Simulation summary

At the DFT-r2SCAN level, a Zn atom (bonded to 4 O and 1 H; to 4 O without the defect; 1.84 Å from the defect) at an O vacancy holding one H (charge -1; as H on metal; the missing O was bonded to 1 Ga and 3 Zn; nearest metals Zn at 1.8 Å, Zn at 1.9 Å, Zn at 2.0 Å, Ga at 3.0 Å and In at 3.3 Å) in InGaZnO4 with an amorphous structure (remark: not checked against measurements; a learned potential made the glass; it may ionize in a larger cell; metals trap two of the electrons, and in HSE06 such forms are almost never as stable as charge +1; without the cell's charged background, about 0.2 eV higher per unit of positive charge; with the core hole its sign may differ) shows an initial-state Zn 1s core-level binding energy shift relative to the Zn average in the defect-free film of -0.02 eV and a defect-induced initial-state shift in the Zn 1s binding energy of the same atom of -0.17 eV. At the DFT-r2SCAN level, a Zn atom (bonded to 5 O; 3.77 Å from the defect) at an O vacancy (charge 0; the missing O was bonded to 2 In and 1 Ga; nearest metals Ga at 1.5 Å, In at 1.8 Å, Zn at 3.2 Å, In at 3.3 Å and Zn at 3.4 Å) in amorphous In-Ga-Zn-O (In:Ga:Zn = 5:1:6) (remark: not checked against measurements; a learned potential made the glass; includes a lasting rearrangement of the glass; with the core hole its sign may differ) shows an initial-state Zn 1s core-level binding energy shift relative to the Zn average in the defect-free film of -0.15 eV and a defect-induced initial-state shift in the Zn 1s binding energy of the same atom of 0.02 eV. According to DFT-r2SCAN, a Zn atom (bonded to 4 O; 3.71 Å from the defect) at an O vacancy holding one H (charge -1; as H on metal; the missing O was bonded to 1 In, 1 Ga and 2 Zn; nearest metals Ga at 1.9 Å, Zn at 2.0 Å, Zn at 2.3 Å, In at 2.9 Å and Zn at 3.5 Å) in amorphous In-Ga-Zn oxide (In:Ga:Zn = 1:3:6) (remark: not checked against measurements; a learned potential made the glass; it may ionize in a larger cell; metals trap two of the electrons, and in HSE06 such forms are almost never as stable as charge +1; without the cell's charged background, about 0.2 eV higher per unit of positive charge; with the core hole its sign may differ) has an initial-state Zn 1s core-level binding energy shift relative to the Zn average in the defect-free film of 0.04 eV and a defect-induced initial-state shift in the Zn 1s binding energy of the same atom of 0.12 eV. At the DFT-r2SCAN level, a Zn atom (bonded to 4 O; 2.91 Å from the defect) at interstitial H (charge -1; as a hydroxyl; nearest metals Zn at 2.3 Å, Zn at 2.4 Å, Zn at 2.5 Å, Zn at 2.7 Å and Zn at 2.9 Å) in amorphous In-Zn-O with In:Zn = 1:3 (remark: not checked against measurements; a learned potential made the glass; it may ionize in a larger cell; metals trap two of the electrons, and in HSE06 such forms are almost never as stable as charge +1; includes a lasting rearrangement of the glass; without the cell's charged background, about 0.2 eV higher per unit of positive charge; with the core hole its sign may differ) shows an initial-state Zn 1s core-level binding energy shift relative to the Zn average in the defect-free film of 0.09 eV and a defect-induced initial-state shift in the Zn 1s binding energy of the same atom of 0.12 eV.